First-principles data

We ran r2SCAN-D4//ωB97X-D3(BJ) on the gas-phase dissociative electron attachment e⁻ + BMe2(OSiH3) → BMe2 + SiH3O⁻ (remark: not checked against measurements) and found that its thermochemical threshold energy at 0 K is 2.99 eV.

We ran PBEsol on tetragonal ZrO2:Ce (P42/nmc, Ce at 12.5% of cations) (ε_xx = ε_yy = -2% referred to the polar phase's (111) plane, this phase's own lowest-energy orientation, one SQS realization, Zr28Ce4O64) (remark: the same calculation in r2SCAN+rVV10 missed its lab check) and found that its mean static permittivity (at fixed strain) is 47.0, its static permittivity normal to the film (at fixed strain, with its fourfold axis at about 55° to the film's normal) is 62.8, its lowest principal static permittivity (at fixed strain) is 22.4, its middle principal static permittivity (at fixed strain) is 40.8 and its highest principal static permittivity (at fixed strain) is 77.6.

We ran rev-vdW-DF2 with HSE06 band edges on silicon-site lanthanum in 4H-SiC (Wyckoff 2a site with 4 C neighbours, mean distance 1.88 Å, chemical potentials set to the elemental phases) (remark: not converged with the cell's size; not checked against measurements) and found that its formation energy with Fermi level in mid gap is 5.55 eV and its most stable charge with Fermi level in mid gap is -1 e.

When the gas-phase dissociation AlH(OEt) → AlH + OEt is calculated with r2SCAN-D4//ωB97X-D3(BJ) (remark: not checked against measurements; a structure keeps a stray imaginary mode), the bond dissociation energy at 0 K is 3.54 eV.

We ran HSE06 + a hydrogenic model with r2SCAN's band mass on oxygen-site chlorine in bixbyite In2O3 (remark: the host's gap may be too narrow; this method missed its lab check) and found that its transition level above valence band (+1/0) is 2.58 eV and its transition level below conduction band (+1/0) is 0.03 eV.

When the gas-phase dissociation TiF4(NMe3) → TiF3(NMe3) + F is calculated with ωB97M-V//ωB97X-D3(BJ) (remark: not checked against measurements), the bond dissociation energy at 0 K is 5.25 eV.

We ran RPBE//rev-vdW-DF2 on the elementary step BH2OCH(CH2N(CH3)2)(CH3)* → BH2* + dmap* over Ni(111) (dmap: 1-dimethylamino-2-propoxide) and found that its activation barrier from the adsorbed reactant is 1.26 eV and its energy of the transition state relative to the gas-phase reactant is 1.26 eV.

When gaseous ZnMe(NHtBu) (name: (tert-butylamido)(methyl)zinc) is calculated with PBE0-D3(BJ)//ωB97X-D3(BJ) (remark: not checked against measurements), the vertical ionization energy is 7.69 eV and the adiabatic ionization energy is 7.48 eV.

When the CH3C(CH3)O* → CH3CCH3* + O* step on the Al-terminated γ-TiAl(110) slab is calculated with harmonic transition-state theory on optB88-vdW//rev-vdW-DF2 (remark: the same calculation in rev-vdW-DF2 missed its lab check on barriers; a lower minimum than the products' lies just after the saddle), the log10 of the backward rate constant in s⁻¹ (300 °C, per site at unit coverages) is 3.3.

When Gd_Hf at the 180° domain wall on (110) in polar orthorhombic Hf0.5Zr0.5O2 (space group Pca2_1) (with the tetragonal pattern reversed and the polar layers in register, cations ordered in planes that alternate along c, charge -1, defect at (0.5, 0.5, 0) of the non-polar parent's cell, one defect per 74 Å² of wall) is calculated with LDA on r2SCAN+rVV10 geometries (remark: not checked against measurements; uncorrected for its images' field, which can attract the wall), the binding energy to the wall (positive if they attract) is 0.162 eV and the size of its energy difference between the two domains is 0.000 eV.

We ran r2SCAN+rVV10 on a single Cu adatom on one layer of pseudomorphic Ta on Mo(110) (remark: the added element's arrangement is assumed) and found that its distance to the nearest Ta atom (at its lowest site) is 2.55 Å, its height above the clean surface's outermost atom (at its lowest site) is 1.97 Å, its Bader charge (at its lowest site) is -0.41 e and its magnitude of its Hirshfeld spin moment (at its lowest site) is 0.00 μB.

When the reaction PH2C(CH3)3(g) → PHC(CH3)3* + H* (dissociative adsorption; PHC(CH3)3 goes to the In atom and H to the P atom) at two top atoms that surface each other across a trough (bare In and bare P) on clean InP(110) surface (simulation cell of area 1.47 nm²) is calculated with r2SCAN+rVV10 (remark: charges from the smooth valence density), the total Bader charge of the atoms that came from the gas (at the transition state) is -0.18 e and the total Bader charge of the atoms that came from the gas (with the products adsorbed) is -0.68 e.

When the aqueous equilibrium [Fe(H2O)6]³⁺ + C2H4NO2⁻ ⇌ [Fe(C2H5NO2)(OH)(H2O)4]²⁺ + H2O (ligand, in any protonation state: glycinate) is calculated with r2SCAN-D4/SMD//B3LYP-D4 with 12 explicit outer waters (remark: the same calculation in ωB97M-V/SMD missed its lab check; the method's mean absolute error on like measurements is 1.9 log units), the log10 of the binding constant at 25 °C is 10.1.

When the band of the C-C stretch of CH bonded to two C and Ru (mixed with the skeletal bend at Ru bonded to five C and three Si; the lower in wavenumber of 2 such; one mode per cell) at the reacting site after the step Si-H* + RuCp2 → Si-Ru(C5H5)* + CpH on Si(100)-(2×1) with the dangling bond of each dimer atom saturated by H (simulation cell of 1.2 nm²) is calculated with r2SCAN+rVV10 (remark: the product may have lower forms), the harmonic wavenumber is 1120 cm-1 and the harmonic wavenumber with D in place of H is 1063 cm-1.

We ran r2SCAN+rVV10 + transition-state theory with a kT/h prefactor on a Ga dangling bond (backed by three N) near the interface of SiO2 on the polar faces of GaN (0.7 Å into the GaN from interface 1, the Ga face, (0001), of GaN against SiO2, total charge 0, reaction: Ga• + H2O → Ga-OH + H) (remark: one path at one site in one model; the released atom ends up bonded, not free; may include a change elsewhere in the stack; not checked against measurements) and found that its log10 of the zero-point-corrected forward rate per second (at 125 °C) is -3.5 and its log10 of the zero-point-corrected forward rate per second (at 400 °C) is 3.4.

When Ti_Al at the Σ5 (310)[001] STGB of CsCl-type RhAl (one segregated atom for every 0.84 nm² of boundary) is calculated with PBEsol (remark: not checked against measurements), the segregation energy from a substitutional site in bulk RhAl (negative if bound) (most stable site) is -0.34 eV.